Computed values

compound  space group  system  functional  remark  result
PdSiS2Se  C2/m  Bi at the Se position (BiSe), site fraction 1/6  HSE06  doubtful  theoretical width of the largest electronic gap close to E_F 0.924 eV
(101)-oriented RbAuS2 surface  P4/mbm  14.5-Å-thick slab  HSE06  -  valence band maximum below the vacuum level 4.8 eV
Ta5TiIn2  I4/mmm  -  HSE06  -  formation energy 0.0 eV atom⁻¹
Hf2TaPt9  P4/mmm  -  PBEsol  -  electronic density of states near the Fermi level (within about 0.4 eV) 0.617 states/eV per atom